DFT (PBEsol) predicts that ZrTiGe2Si2 (F222) has an electronic DOS in a window of about ±0.2 eV centered on the Fermi energy of 0.351 states/eV per atom.
PBE+D3(BJ) gives InS (#194) (fixed InSe cell) an elastic stiffness constant C<sub>13</sub> of 2.15 GPa, an elastic stiffness constant C<sub>33</sub> of 6.88 GPa, an elastic stiffness constant C<sub>44</sub> of 5.55 GPa and a Poisson's ratio (Voigt–Reuss–Hill average) of 0.153.